First-principles data

Crystal & Case & Functional & Remark & Result \\
\hline
near-interfacial V_O defect with one H atom added, a-Al2O3 on a-InGaZnO4 & 2.4 Å into the a-InGaZnO4 from interface 1 & r²SCAN & one site in one model; one charge is only metastable; the glass itself may hold the carrier; the passivant doesn't stay bonded at the defect; its depth differs with its charge; the same calculation in HSE06 missed its lab check & +2/+1 CTL referenced to the VBM of amorphous InGaZnO4 -0.19 eV \\
missing O atom with 2 H atoms added, near the boundary of amorphous SiO2 on amorphous InGaZnO4 & 0.7 Å into the a-InGaZnO4 from interface 2 & HSE06 & one site in one model; one charge is only metastable; the passivant doesn't stay bonded at the defect; includes a wider rearrangement of the stack; an unsure charge correction; its depth differs with its charge; this method missed its lab check & +4/+2 CTL referenced to the VBM of amorphous InGaZnO4 2.78 eV \\
near-interfacial V_O defect with one H atom added, a-HfO2 on a-InGaZnO4 & 1.0 Å into the a-InGaZnO4 from interface 1 & TASK & one site in one model; one charge is only metastable; the passivant doesn't stay bonded at the defect; includes a wider rearrangement of the stack; the same calculation in HSE06 missed its lab check & +3/+2 CTL referenced to the VBM of amorphous InGaZnO4 3.55 eV \\